Computed values

DFT-PBEsol predicts that a Ce_Al center in wurtzite aluminium nitride (zero net charge, N↑ − N↓ = 1) (remark: sensitive to a small gap between the defect's levels) has a Ce–N bond-stretching force constant (3 nearest N neighbours) of 10.6 eV/Å² and a k_stretch(Ce–N) for the 4th nearest N of 7.8 eV/Å².